DFT results

compound	case	functional	remark	adsorption energy penalty vs. the clean surface (positive = weaker binding) [eV]
adsorbed SiH₃SiHSiH₃ on the Si-terminated (110) surface of Mo₃Si at a preadsorbed Si coverage of 8.9 atoms nm⁻²	supercell area of 1.35 nm²	RPBE//rev-vdW-DF2	the same calculation in rev-vdW-DF2 missed its lab check on clean surfaces; an adsorbate has partly split	0.89